DFT results

Na2ScSbSe2S2 in P2/m by DFT-HSE06 (remark: doubtful: it includes the strain energy of another functional's geometry) => energy of mixing from Na2ScSbSe4 and Na2ScSbS4 in the P2/m structure 15.40 meV/atom